Formula  Space group  Functional  Remark  Mixing energy relative to Rb2PdH2 and K2PdH2 in the I4/mmm structure [meV/atom]
K3RbPd2H4  #38  DFT (LDA)  doubtful: it includes the strain energy of another functional's geometry  4.437